gaseous Ru(CO)(tBu-dad)⁺, doublet, rearranged, cation of: carbonyl(1,4-di-tert-butyl-1,4-diazabutadiene)ruthenium; ωB97X-D3(BJ); zero-point energy: 8.188 eV
gaseous Zr(NHtBu)(OMe)3, name: (tert-butylamido)trimethoxozirconium; ωB97X-D3(BJ); zero-point energy: 7.147 eV